Simulation summary

unsupported 7-cation-layer ZrO2 (011) slab cleaved from the antipolar Pbca phase, pristine surface, indexed using lattice parameters 10.1, 5.3 and 5.1 Å / r2SCAN+rVV10 (remark: not checked against measurements; the k-mesh can miss a band edge) / average bulk-based EA of the two surfaces: 2.56 eV
a free-standing (111) film of 5 cation layers cut from polar orthorhombic (Pca21) HfO2, polar axis c, with 3 NH3 taken up on each face per 45 Å² cell / one-shot HSE06 on r2SCAN+rVV10 orbitals and geometries (remark: not checked against measurements; sensitive to the arrangement of H; the k-mesh can miss a band edge) / electron affinity of the P+ face measured from the bulk EC: -1.66 eV / depth of the bulk conduction band minimum below the vacuum level of the negative polar face: -0.06 eV